DFT results

1. C2H4 adsorbed on Al/Cu-terminated θ-CuAl2 (101) slab: rev-vdW-DF2 (remark: this method missed its lab check on binding energies) harmonic free energy of adsorption at 10 Pa (200 °C) 0.68 eV, harmonic free energy of adsorption at 10 Pa (300 °C) 0.92 eV, harmonic free energy of adsorption at 10 Pa (400 °C) 1.16 eV